Calculated properties

[DD-RSH-CAM] InSb, As_In center: nearest-neighbour As–Sb distance, charge state +2 = 2.73 Å, off-center displacement of As (charge state +2) = 0.00 Å